DFT results

1. gas-phase reaction HfI4 + C6H5OH → Hf(OC6H5)I3 + HI, second reactant: a molecular model of a phenolic hydroxyl; surface modeled: an oxidised carbon mask, or a resist: PBE0-D3(BJ)//ωB97X-D3(BJ) (remark: not checked against measurements) ΔH‡ (298 K, singlet path, vs. separated reactants) 9.5 kJ mol⁻¹
2. bond scission of adsorbed MoO2Cl that gives MoO2* and Cl* on molybdenum (111): rev-vdW-DF2 (remark: this method missed its lab check) reaction barrier measured from the adsorbed reactant 0.26 eV
3. amorphous InGaZnO4 with a low mass density of 5.24 g cm⁻³, O atom (bonded to 2 In and 2 Zn; 3.58 Å from the defect) at interstitial H (charge +1; as a hydroxyl; nearest metals Ga at 2.5 Å, Zn at 2.5 Å, Zn at 2.9 Å, In at 3.1 Å and In at 3.4 Å): r2SCAN (remark: not checked against measurements; a learned potential made the glass; without the cell's charged background, about 0.2 eV higher per unit of positive charge; with the core hole its sign may differ) O 1s BE shift (initial state only) vs. mean O BE of the defect-free film 0.79 eV, initial-state O 1s core-level shift (CLS) from the same atom's binding energy in the pristine structure -0.15 eV
4. gaseous pentacarbonyliron (Fe(CO)5), C atom (bonded to O and Fe; the lower in binding energy of 2 such; one of 3 alike), in the isolated-molecule limit: r²SCAN+rVV10 d_C-O 1.14 angstrom, d_C-Fe 1.79 angstrom
5. pristine ruthenium (0001) substrate, C atom (in C2H5; bonded to 2 H and C, and to 2 Ru of the surface) of reacted GaEt3 (split into C2H5Ga (on Ru) and 2 × C2H5 (on Ru)), surface coverage 0.99 nm⁻²: RPBE ΔSCF on r²SCAN+rVV10 geometries (remark: not checked against measurements; other products may be lower) core-level C 1s binding-energy shift (relative to C bonded to 2 H, C and Ga in gaseous GaEt3, after adding the adsorbate-free surface's work function) -0.47 eV
6. Si3N4 (amorphous, 4.3 NH2 + 4.3 NH per nm²), C atom (bonded to 3 H and C; one of 2 alike) of intact adsorbed AlMe2(OiPr), surface coverage 0.86 nm⁻²: HSE06 ΔSCF on r²SCAN+rVV10 geometries (remark: not checked against measurements; one small patch, and a learned potential made the glass; the surface is metastable, as it has a lower form) C 1s CLS (zero at C attached to 3 H and C in gas-phase Me2AlOiPr) -1.85 eV
7. 5-atom Ag cluster on a free-standing MoS2 monolayer with 1/16 of the top-layer S atoms removed, unreacted with the surface: PBEsol (remark: the same calculation in r2SCAN+rVV10 missed its lab check; the flat form isn't level) energy of the heaped or upright form less the flat-lying form -0.55 eV
8. interstitial H in amorphous Ga-Zn-O with an Ga/Zn atomic ratio of 1/1, N = 162 atoms, sample 7: DD-PBE0 + transition-state theory with r²SCAN prefactors (remark: a learned potential made the glass; the activation energy is too high, to judge by measurements) E_a(D) of the defect (q = +1, 100–400 °C) 1.33 eV, log D_0 (base 10, D_0 in cm²/s) from the Arrhenius relation D = D_0 exp(-E_a/kT), q = +1, 100 to 400 °C -1.2
9. a-SiO2 with a surface OH coverage of 4.1 per nm², reaction MoF6 → MoF5* + F* at a full inhibitor layer of (dimethylamino)trimethylsilane (bound by SiMe3(NMe2) + H* → SiC3H9* + C2H7N; 2.8 per nm²), less one molecule per cell,, surface cell area 1.45 nm², p = 10 Pa: transition-state theory on rev-vdW-DF2//r²SCAN+rVV10 (remark: not checked against measurements; an unconfirmed saddle; one patch of a glass that a learned potential made; the slab has a lower form; with estimated vibrations) log10 of the rate constant from the adsorbed state in s⁻¹ at 400 °C 6.1
10. wurtzite AlN co-doped with Li (12.5% of cation sites) and Si (25% of cation sites), zero pressure, one Al30Si12Li6N48 SQS: HSE06 (remark: the same calculation in r2SCAN+rVV10 missed its lab check) kt² 7.1 %
11. gaseous Te(tBu)⁻, singlet, anion of: (tert-butyl)tellurium: ωB97X-D3(BJ) Hirshfeld charge q(Te) -0.63 e, Hirshfeld charge q(tBu) -0.37 e
12. CH3CCH on the (111) surface of copper: rev-vdW-DF2 change in zero-point vibrational energy (ZPVE) upon adsorption 0.03 eV, sum of net atomic Bader charges over the adsorbate -0.60 e, ΔWF on adsorption, 0.9 nm² per adsorbate -0.57 eV, upper end of the adsorbate's harmonic vibrational spectrum 3002 cm-1
13. epitaxial Pt film lattice-matched in plane to the bare TiC(100) substrate: r²SCAN+rVV10 (remark: this method missed its lab check on wetting) per-atom energy of deposited monolayer 1 relative to the unstrained bulk metal (negative if the film wets the substrate) 0.38 eV, energy cost per atom of growing monolayer 2 from strain-free bulk metal 0.05 eV, energy cost per atom of growing monolayer 3 from strain-free bulk metal 0.18 eV, areal energy cost of depositing the first monolayer from the bulk metal (negative if favorable) 0.66 J/m², E_b per atom at 1 ML vs. free atoms (positive = bound) 5.73 eV
14. gas-phase reaction Al(N(CH3)2)2(Me-amd) → Al(N(CH3)2)2 + Me-amd, Me-amd: N,N'-dimethylacetamidinate: rev-vdW-DF2//PBE0-D3(BJ) (remark: not checked against measurements) heat of reaction, ΔH, at 298 K 452.8 kJ mol⁻¹
15. polar orthorhombic (Pca21) Hf0.5Zr0.5O2 with In on 3.12% of the cation sites and Ta on 3.12% of the cation sites, stress-free, one quasi-random Hf15Zr15InTaO64 cell: LDA (remark: not checked against measurements) bulk modulus K (VRH) 228 GPa, Hill shear modulus, G_H 113 GPa
16. clean (110) surface of tungsten, reaction [C4H10O3P]* + Mo(CO)6 → [C4H10O3P]Mo(CO)5* + CO at a full inhibitor layer of butylphosphonic acid (bound by BuPO3H2 → PC4H10O3* + ½ H2; 5.4 per nm²), less one molecule per cell,, 1.48 nm² supercell: optB88-vdW//r²SCAN+rVV10 (remark: not checked against measurements; a higher saddle may lie on the way; from a constrained structure, not a true saddle; the reference layer relaxed to a lower form) transition-state energy relative to the separated reactants 1.11 eV, activation barrier from the adsorbed state 1.82 eV